Computed values

crystal  space group  system  functional  cell parameter a [Å]  unit-cell parameter c [Å]  expt.
delafossite CuInO$_2$  R$\bar{3}$m, rhombohedral  ε$_{biaxial}$ = -2%, strain plane (0001)  PBE  3.281  17.77  unstrained CuInO2 (delafossite, R-3m): a = 3.292, c = 17.388 Å